Computed values

Q: What does MACE-MPA-0 (machine-learned potential) give for TaNb5N6 (space group No. 174)?
A: The bulk modulus is 329 GPa.